Q: What does r2SCAN give for an O atom (bonded to 2 In and 2 Ga at 1.83 to 2.30 Å) in amorphous indium gallium zinc oxide with an atomic ratio of In:Ga:Zn = 2:3:1 (quenched structure 6, no defects) (remark: such values missed their lab check; a learned potential made the glass; the sign means little, as η is near 1)?
A: The ¹⁷O C_Q is -3.53 MHz and the quadrupole asymmetry parameter η is 0.90.

Q: What does LAK on r2SCAN geometries give for an O atom (bonded to 2 Ga and 1 Zn; 3.13 Å from the defect) at an O vacancy (charge +2; the missing O was bonded to 3 Ga; nearest metals Ga at 1.7 Å, Ga at 2.4 Å, Ga at 2.7 Å, Ga at 2.9 Å and Ga at 3.2 Å) in a-Ga-Zn-O (cation ratio Ga:Zn = 5:1) (remark: such values missed their lab check; a learned potential made the glass)?
A: The ¹⁷O C_Q is 5.98 MHz.

Q: What does HSE06 on r2SCAN geometries give for an O atom (bonded to 4 In; 3.95 Å from the defect) at interstitial H (charge -1; as a hydroxyl; nearest metals Ga at 2.5 Å, In at 2.6 Å, In at 2.6 Å, Ga at 2.6 Å and In at 3.1 Å) in amorphous indium gallium zinc oxide with an atomic ratio of In:Ga:Zn = 3:1:1 (remark: such values missed their lab check; a learned potential made the glass; metals trap two of the electrons, and in HSE06 such forms are almost never as stable as charge +1)?
A: The ¹⁷O C_Q is 2.90 MHz.

Q: What does LAK on r2SCAN geometries give for an O atom (bonded to 2 Ga and 1 Zn; to 3 Ga and 1 Zn without the defect; 1.94 Å from the defect) at an O vacancy (charge +2; the missing O was bonded to 2 Ga and 1 Zn; nearest metals Zn at 1.7 Å, Ga at 2.2 Å, Ga at 2.6 Å, Ga at 3.1 Å and Zn at 3.1 Å) in a-Ga-Zn-O (cation ratio Ga:Zn = 2:1) (remark: such values missed their lab check; a learned potential made the glass; includes a lasting rearrangement of the glass)?
A: The ¹⁷O C_Q is 4.20 MHz.

Task: estimate the HSE06 on r2SCAN geometries result for an O atom (bonded to 3 Ga; 2.77 Å from the defect) at an O vacancy holding two H (charge 0; as two H on metals; the missing O was bonded to 3 Ga; nearest metals Ga at 1.9 Å, Ga at 2.0 Å, Ga at 2.1 Å, Ga at 3.7 Å and Ga at 3.9 Å) in a-In-Ga-O (cation ratio In:Ga = 1:5) (remark: such values missed their lab check; a learned potential made the glass).
Answer: ¹⁷O C_Q 7.27 MHz

Task: estimate the HSE06 on r2SCAN geometries result for an O atom (bonded to 2 In and 1 Ga; 3.92 Å from the defect) at an O vacancy holding one H (charge +1; as H on metal; the missing O was bonded to 4 In; nearest metals In at 2.1 Å, In at 2.1 Å, In at 2.4 Å, In at 2.5 Å and Ga at 3.4 Å) in a-In-Ga-O (cation ratio In:Ga = 2:1) (remark: such values missed their lab check; a learned potential made the glass).
Answer: ¹⁷O C_Q 5.68 MHz

Q: What does r2SCAN give for an O atom (bonded to 1 In, 2 Ga and 1 Zn at 1.92 to 2.29 Å) in amorphous In-Ga-Zn oxide (In:Ga:Zn = 2:1:1) (defect-free, quenched sample 8) (remark: such values missed their lab check; a learned potential made the glass)?
A: The ¹⁷O C_Q is 1.49 MHz and the quadrupole asymmetry parameter η is 0.87.

Q: What does LAK on r2SCAN geometries give for an O atom (bonded to 1 In and 3 Zn; 2.92 Å from the defect) at an O vacancy holding two H (charge +2; as one H on metal and a hydroxyl; the missing O was bonded to 2 In and 2 Zn; nearest metals Zn at 2.2 Å, In at 2.2 Å, Zn at 2.3 Å, In at 2.6 Å and In at 2.9 Å) in a-In-Zn-O (cation ratio In:Zn = 2:1) (remark: such values missed their lab check; a learned potential made the glass; includes a lasting rearrangement of the glass)?
A: The ¹⁷O C_Q is 3.69 MHz.